Calculated properties

[HSE06] Cu2NiSnO4 (P2/m): enthalpy of formation = -1.19 eV/atom